* Ta2VSe2S4 in R3m: r2SCAN+rVV10 normalized first moment of the occupied S 3p projected density of states about EF -3.38 eV
* Ag4S4Te in I4/m, No. 87: r2SCAN meta-GGA normalized first moment of the occupied S 3p projected density of states about EF -3.00 eV
* Y4TeSe2S in P2/m: r2SCAN meta-GGA normalized first moment of the occupied Se 4p projected density of states about EF -5.03 eV, n(S 3p) per atom summed over filled states 4.6, normalized first moment of the occupied S 3p projected density of states about EF -5.66 eV
* As3La8PdTe4 in R-3m, No. 166: r2SCAN+rVV10 normalized first moment of the occupied Te 5p projected density of states about EF -3.58 eV
* La6P5Te in C2/m, No. 12: r2SCAN+rVV10 normalized first moment of the occupied Te 5s projected density of states about EF -11.68 eV, n(Te 5p) per atom summed over filled states 4.3, normalized first moment of the occupied Te 5p projected density of states about EF -3.45 eV
* Ni2S3Sn in P-3m1, No. 164: r2SCAN meta-GGA normalized first moment of the occupied S 3p projected density of states about EF -4.10 eV
* CsPuS4V in P21/m, No. 11: r2SCAN+rVV10 normalized first moment of the occupied V 3d projected density of states about EF -3.22 eV, n(S 3p) per atom summed over filled states 4.6, normalized first moment of the occupied S 3p projected density of states about EF -3.42 eV
* GeLa4Te3 in Cmmm, No. 65: r2SCAN+rVV10 normalized first moment of the occupied Ge 4p projected density of states about EF -1.52 eV, n(Te 5s) per atom summed over filled states 1.6, normalized first moment of the occupied Te 5s projected density of states about EF -11.99 eV, n(Te 5p) per atom summed over filled states 4.4, normalized first moment of the occupied Te 5p projected density of states about EF -3.73 eV
* ZnSnBiSb in R3m: r2SCAN+rVV10 normalized first moment of the occupied Sb 5p projected density of states about EF -3.22 eV
* Ag2GeHgS2Te2 in Fmm2, No. 42: r2SCAN+rVV10 normalized first moment of the occupied S 3p projected density of states about EF -3.72 eV
* Sc4As3P in Cmmm: r2SCAN meta-GGA normalized first moment of the occupied P 3p projected density of states about EF -2.71 eV
* Cu2GeHgSe2Te2 in C2, No. 5: r2SCAN+rVV10 normalized first moment of the occupied Se 4p projected density of states about EF -3.85 eV
* As2Sb3SeY6 in C2/m, No. 12: r2SCAN+rVV10 normalized first moment of the occupied As 4s projected density of states about EF -11.10 eV, n(As 4p) per atom summed over filled states 4.0, normalized first moment of the occupied As 4p projected density of states about EF -3.01 eV, n(Se 4p) per atom summed over filled states 4.7, normalized first moment of the occupied Se 4p projected density of states about EF -4.70 eV
* Sb4SeSn5 in I4/mmm, No. 139: r2SCAN+rVV10 normalized first moment of the occupied Sb 5p projected density of states about EF -3.02 eV, n(Se 4p) per atom summed over filled states 4.5, normalized first moment of the occupied Se 4p projected density of states about EF -3.37 eV
* CsGaTe3Yb in Cmcm, No. 63: r2SCAN+rVV10 normalized first moment of the occupied Ga 4s projected density of states about EF -7.70 eV, n(Ga 4p) per atom summed over filled states 1.9, n(Te 5s) per atom summed over filled states 1.7, normalized first moment of the occupied Te 5s projected density of states about EF -11.73 eV, n(Te 5p) per atom summed over filled states 4.5, normalized first moment of the occupied Te 5p projected density of states about EF -3.07 eV
* Pr5Ge3C in P63/mcm: r2SCAN meta-GGA normalized first moment of the occupied C 2p projected density of states about EF -1.33 eV
* Ag12S13Sb4 in I-43m, No. 217: r2SCAN meta-GGA normalized first moment of the occupied S 3p projected density of states about EF -2.87 eV
* CGe2Mn2Th2 in C2/m, No. 12: r2SCAN meta-GGA normalized first moment of the occupied Ge 4s projected density of states about EF -8.87 eV, n(Ge 4p) per atom summed over filled states 3.1, normalized first moment of the occupied Ge 4p projected density of states about EF -2.75 eV, n(C 2p) per atom summed over filled states 3.3, normalized first moment of the occupied C 2p projected density of states about EF -3.26 eV
* CsI8PuRb2 in P2/m, No. 10: r2SCAN+U normalized first moment of the occupied Pu 5f projected density of states about EF -2.12 eV, n(I 5p) per atom summed over filled states 5.3, normalized first moment of the occupied I 5p projected density of states about EF -1.61 eV
* AuCuSe4Tl2 in I-4, No. 82: r2SCAN+rVV10 normalized first moment of the occupied Au 5d projected density of states about EF -3.69 eV, n(Se 4p) per atom summed over filled states 4.5, normalized first moment of the occupied Se 4p projected density of states about EF -3.54 eV
* La4PPdTe2 in P2/m, No. 10: r2SCAN+rVV10 normalized first moment of the occupied P 3p projected density of states about EF -2.54 eV, n(Te 5s) per atom summed over filled states 1.6, normalized first moment of the occupied Te 5s projected density of states about EF -11.78 eV, n(Te 5p) per atom summed over filled states 4.4, normalized first moment of the occupied Te 5p projected density of states about EF -3.51 eV
* Ag2GaMgTe4 in I-4, No. 82: r2SCAN+rVV10 normalized first moment of the occupied Te 5s projected density of states about EF -10.87 eV, n(Te 5p) per atom summed over filled states 4.7, normalized first moment of the occupied Te 5p projected density of states about EF -2.19 eV
* La6AsP2S3 in C2/m: r2SCAN+rVV10 normalized first moment of the occupied As 4p projected density of states about EF -2.50 eV, n(P 3p) per atom summed over filled states 3.8, normalized first moment of the occupied P 3p projected density of states about EF -2.59 eV, n(S 3p) per atom summed over filled states 4.6, normalized first moment of the occupied S 3p projected density of states about EF -4.43 eV
* SeSn6Te5 in C2/m, No. 12: r2SCAN+rVV10 normalized first moment of the occupied Te 5p projected density of states about EF -3.42 eV, n(Se 4p) per atom summed over filled states 4.5, normalized first moment of the occupied Se 4p projected density of states about EF -3.66 eV